Calculations on CNTa₄ (P2₁/c, No. 14) with r2SCAN+rVV10 yield an average volume per atom of 13.4 Å3/atom.

Calculations on cubic TiC(100) on top of cubic SrS(100) with r2SCAN+rVV10 yield a smallest cross-interface atomic separation of 2.82 Å and an interface dipole potential of 1.06 eV.

With r2SCAN+rVV10, we obtain for cubic SrCl₂(111) on top of orthorhombic RuGa₂(001), coincidence cell 2 an interface separation energy of 0.545 J/m2, a smallest cross-interface atomic separation of 2.61 Å and an interface dipole potential of -0.559 eV.

Calculations on the hexagonal BN(0001)/cubic InAs(110) heterointerface with r2SCAN+rVV10 with HSE06 band edges yield a valence band lineup (BN measured from InAs) of -1.54 eV and a conduction band lineup (BN measured from InAs) of 3.68 eV.

With r2SCAN+rVV10, we obtain for cubic Ir(111) on top of cubic CoAl(111), coincidence cell 4 an interface separation energy of 5.00 J/m2, a smallest cross-interface atomic separation of 2.39 Å and a contact potential difference Φ(Ir) − Φ(CoAl) of 1.14 eV.

With a dielectric-dependent hybrid + SOC, we obtain for β-Al0.25Ga1.75O3/β-Al1.5Ga0.5O3 on β-Al0.75Ga1.25O3(001) (remark: this method failed a lab check: barrier for holes) a valence band lineup (β-Al₀.₂₅Ga₁.₇₅O₃ measured from β-Al₁.₅Ga₀.₅O₃) of 0.265 eV.

Calculations on Al₃Hf₂YZr₆ (P4mm, No. 99) with DFT (r2SCAN) yield a G of 53 GPa and an elastic modulus of 135 GPa.

Calculations on P63mc ZnS(10-10) [4H polytype] on Pnma BiCuS2(001) with r2SCAN+rVV10 with HSE06 band edges yield a valence band lineup (ZnS measured from BiCuS₂) of -0.537 eV and a conduction band lineup (ZnS measured from BiCuS₂) of 1.70 eV.

Calculations on BeCuLaS₇Si₂(101̄2) (P3₁, No. 144) with DFT (r2SCAN) (remark: perhaps lowered by a distortion) yield a specific surface energy of 0.51 J/m2.

Calculations on hexagonal La(0001)/CaFe2O4-type SrY₂O₄(101) with r2SCAN+rVV10 with HSE06 band edges (remark: this method failed a lab check: a barrier's change between two metals on one substrate) yield an n-type barrier height of 0.983 eV and a p-type barrier height of 4.32 eV.

With r2SCAN+rVV10 with HSE06 band edges, we obtain for the palmierite-type Sr₃V₂O₈(0001)/rhombohedral Al₂O₃(0001) heterointerface a valence band lineup (Sr₃V₂O₈ measured from Al₂O₃) of 0.503 eV and a conduction band lineup (Sr₃V₂O₈ measured from Al₂O₃) of -2.46 eV.

With r2SCAN+rVV10, we obtain for MgCu2-type YNi₂(111) on top of α-Li₂O(111) (remark: this method failed a lab check: work of separation) an interface separation energy of 1.28 J/m2.